[r2SCAN] cubic cobalt monosilicide (space group P213), He interstitial, additional low-energy He_i geometry, neighbours Si ×3 and Co ×4, nearest pristine-lattice Si site at 1.66 Å: Bader charge of He = -0.22 e, Bader volume of He = 3.4 Å³
[r2SCAN] trigonal ditantalum nitride (space group P-31m), migration of the He interstitial, He adjacent to 3 Ta and 1 N at the highest saddle for diffusion parallel to the (001) plane: Bader charge of He = -0.20 e, Bader volume of He = 3.8 Å³
[r²SCAN+rVV10] amorphous Si40O70 (SiOₓ, x = 1.75), one He atom, at one cell's bottleneck, in a ring of 8 Si and 7 O atoms, centred 2.25 Å from the nearest atom of the undisturbed glass, closest contact He to O 2.35 Å, at the transition state (remark: the glass is a bond-switching model): Bader charge of He = -0.02 e, largest displacement of an atom of the glass = 0.11 Å, strain energy of the glass = 0.04 eV
[r2SCAN] additional He atom in a-TaN, in one cell, at the highest saddle of the easiest endless path, with nearby atoms Ta 1.91, N 2.08, Ta 2.27 Å away (remark: a learned potential made the glass): Bader charge of He = -0.12 e, rough partial volume of He = 3.8 Å³, largest displacement of a host atom (one of Ta) = 1.11 Å
[r2SCAN] WN (space group Pm-3m), He migration by the interstitial mechanism, at the highest saddle for diffusion in three dimensions, He next to 6 N, host N displaced off the lattice sites: Bader charge of He = -0.06 e, Bader volume of He = 4.7 Å³
[r²SCAN+rVV10] vitreous GeSe2, one He atom, at the saddle point of the hop through one cell's limiting aperture, centered 2.31 Å from the closest atom of the undeformed glass, nearest contact He–Se 2.67 Å (remark: a learned potential made the glass): Bader charge of He = -0.04 e, largest displacement of an atom of the glass = 0.36 Å, strain energy of the glass = 0.13 eV